HSE06-D3(BJ)//r2SCAN+rVV10 with a CCSD(T) cluster correction gives the etch step (*O)3Si(NH2) + HF(g) + HF(g) → (*O)2SiF(NH2) + *OH + HF(g) (HF breaking the Si-O back bond, with a second HF as the proton's relay) on α-cristobalite SiO2(101) with 4.9 NH2 per nm² (1.63 nm² cell) (remark: r2SCAN+rVV10 missed its lab check on barriers; a better way to the gas may need less; a higher saddle may lie on the way; the surface is metastable, as it has a lower form) an overall E_a (max. rise from any state to a later one, incl. desorption) of 1.75 eV.